First-principles data

Task: estimate the LDA result for the (0001) facet of NaMo3S3 (space group P6_3/m) (8.9 Å thick film) (remark: doubtful: it includes the strain energy of another functional's geometry).
Answer: γ_surf 1.3 J m-2

Task: estimate the MACE-MPA-0+D3(BJ) (machine-learned potential) result for the (010) surface of Sc2TiSiO7 (space group Cm) (4.3 Å film).
Answer: γ_surf 1.7 J m-2

Task: estimate the PBE result for the (010) facet of Sr2PdZnSi6 (space group Cm) (4.4 Å thick film).
Answer: γ_surf 0.7 J m-2

Task: estimate the PBE result for the (11-20) facet of GaAlNP (space group P3m1) (5.3 Å thick film).
Answer: γ_surf 0.6 J m-2